DFT results

1. Al4NP2Bi (Pmm2): PBEsol formation energy -0.34 eV per atom
2. AgNa2Cl3 (Immm): HSE06 formation energy -1.49 eV per atom
3. AlZn2Sr2 (Immm): optB86b-vdW (remark: doubtful: it includes the strain energy of another functional's geometry) formation energy -0.27 eV per atom
4. TaSnGe2 (Pmc21): PBEsol formation energy 0.25 eV per atom
5. CuCo2Nb (Fm-3m): optB88-vdW formation energy -0.10 eV per atom
6. ordered FrRb3Te1.5Se0.5 (Fmm2): PBEsol formation energy -0.98 eV per atom
7. AgZr2Sc2 (I4/mmm): SevenNet-0 (machine-learned potential) formation energy -0.14 eV per atom
8. Ir2Cr (Fmmm): HSE06 formation energy 0.24 eV per atom
9. CdGa2SiAs4 (I-42m): MACE-MPA-0 (machine-learned potential) formation energy -0.24 eV per atom
10. MoNiAu2 (P4mm): HSE06 (remark: doubtful: it includes the strain energy of another functional's geometry) formation energy 0.17 eV per atom
11. SnGe4O9 (C2): HSE06 (remark: doubtful: it includes the strain energy of another functional's geometry) formation energy -1.59 eV per atom
12. Pd4Ag3 (I4/mmm): HSE06 formation energy -0.09 eV per atom
13. AgCu3Ni (Cm): PET-OMat-S (machine-learned potential) formation energy 0.09 eV per atom
14. K2CsAs (Fm-3m): r2SCAN formation energy -0.44 eV per atom
15. K2NaOCl (P4/mbm): r2SCAN (remark: doubtful) formation energy -1.60 eV per atom
16. V2ZrS3Se3 (P3m1): rVV10 formation energy -1.02 eV per atom